Simulation summary

rSCAN gives Cs2TaOBr5 (No. 107) an average electron effective mass of 1.43 m_e.
r2SCAN gives WRuCu (No. 107) (biaxially strained by +2% in the (110) plane) a lattice parameter a of 3.149 Å, a unit-cell edge length c of 8.566 Å, a theoretical density of 13.63 g/cm³, an average nearest-neighbour interatomic distance of 2.604 Å, a minimum first-shell distance around W of 2.593 Å and a d_max from W to its first coordination shell of 3.149 Å.
r2SCAN gives HfTi3Mo2Ge4 (No. 38) (same cell size and shape as HfZr3Mo2Ge4) a mean density of states in a window of roughly ±0.2 eV centred on EF of 0.417 states/eV per atom.
r2SCAN predicts that YIn2AlN4 (P4/mmm) has a hole effective mass mh* harmonically averaged over directions of 0.458 m_e.
HSE06 gives sphalerite ZnTe (strained +1.2% in shear between [110] and [001]) a theoretical minimum vertical band gap of 2.114 eV, a hole effective mass mh* harmonically averaged over directions of 0.232 m_e, an elastic strain energy of 0.421 meV per atom and a stress in shear of 0.384 GPa. Experimentally, unstrained ZnTe (F-43m) has a hole mass of 0.65 m_e (298 K). Experimentally, unstrained ZnTe (cubic, F-43m) has a band gap of 2.2 eV (298 K).
r2SCAN+rVV10 predicts that MgNiGaO4 (Imma) has a total magnetic moment per atom of 0.1 Bohr magnetons per atom.
r2SCAN gives In3AlGa2N3Sb3 (No. 157) an average volume per atom of 22 Å^3/atom.
HSE06 predicts that K4AuCuAsP (Cm) has a theoretical bandgap energy of 1.7 eV.